Computed values

crystal	symmetry	case	functional	remark	result
Ge (germanium)	Fd-3m	ordered alloy formed by replacing 1 out of every 16 Ge atoms with P, neutral Ge15P cell of symmetry R3m, in tension along [111], other stresses relaxed	HSE06 on r2SCAN geometries	not checked against measurements; a rough estimate, from a coarse k-mesh; earlier instabilities weren't tested	ideal strength in tension, estimated at the strain where the r2SCAN stress peaks 12.8 GPa
Mo (molybdenum)	Im-3m	ordered alloy formed by replacing 1 out of every 16 Mo atoms with In, neutral Mo15In cell of symmetry Pm-3m, in tension along [100], other stresses relaxed	RPBE	not checked against measurements; earlier instabilities weren't tested	ideal tensile strength (first maximum of the true stress) 20.3 GPa; engineering strain corresponding to the ideal tensile strength 11.2 %; relative change in theoretical tensile strength σth vs. the pure host -26.0 %